Br3I3KLi3Tl2 (space group No. 8) | DFT (PBEsol) (remark: doubtful) | mean electron effective mass 0.52 m_e